Calculated properties

GeO₂-covered Ge(001), Ge atom (bonded to 3 Ge at 2.46 to 2.52 Å; 0.0 Å from the defect's centre; 0.6 Å into the Ge from the interface) at a Ge dangling bond (backed by three Ge) (charge -1; 0.6 Å into the Ge from the interface) in a stack; r²SCAN ΔSCF on HSE06 geometries (remark: atoms' shifts narrowly missed their lab check; one small model of the interface); Ge 2p BE shift vs. the same atom without the defect: -0.96 eV